First-principles data

Ba1 F6 S1 (C2, monoclinic) by PBEsol -> atomic volume 16 Å³ per atom
Co1 Cu1 H6 K2 (P-3m1, trigonal) by vdW-DF3-opt1 -> atomic volume 12 Å³ per atom
C1 N4 O1 Zr6 (C2, monoclinic), (001) in-plane biaxial strain of +1.5% by PET-OMat-S (machine-learned potential) -> atomic volume 13 Å³ per atom
Sc2InGaN4 (Ima2) by HSE06 -> atomic volume 14 Å³ per atom
Cd2 Hg1 Mg1 Te4 (P3m1, trigonal) by PBEsol+D3 -> atomic volume 33 Å³ per atom
Be2 Cd1 Mg1 Te4 (P3m1, trigonal) by N12 -> atomic volume 28 Å³ per atom
S1 Se7 Sn3 Ti1 (Pm, monoclinic), (001) in-plane biaxial strain of -0.8% by r2SCAN+D3(BJ) -> atomic volume 25 Å³ per atom
Co1 Rh5 (P-3m1, trigonal), (0001) in-plane biaxial strain of +0.5% by PBEsol -> atomic volume 13 Å³ per atom
Mn2NiZnC (P4/mmm), spins parallel by PBEsol -> atomic volume 11 Å³ per atom
Ba2 Ga1 Sb2 (Cmc21, orthorhombic) by r2SCAN -> atomic volume 39 Å³ per atom
Cs1 Ni1 S2 (Immm, orthorhombic) by PBEsol -> atomic volume 26 Å³ per atom
V3TeSe (Cmcm) by r2SCAN+D3(BJ) -> atomic volume 18 Å³ per atom
C4 Cr4 Sc1 (I4/m, tetragonal), [110] axis strained uniaxially by +1% by r2SCAN -> atomic volume 10 Å³ per atom
Hf1 Mn1 Pd6 (P4/mmm, tetragonal) by r2SCAN -> atomic volume 15 Å³ per atom
Mg4 O7 Zn3 (R3m, rhombohedral), (11-20) in-plane biaxial strain of -1.5% by CHGNet 0.3.0 (machine-learned potential) -> atomic volume 10 Å³ per atom
Cu1 In3 Nd1 (I4mm, tetragonal) by PBEsol -> atomic volume 23 Å³ per atom